DFT results

Calculations on Mn₁₆GaGe (C2/m) with LDA yield a DOS within ~0.4 eV of EF of 1.249 states/eV per atom.